HSE predicts that BaHf4S8 (R-3m) has a theoretical band-gap energy of 0.0 eV.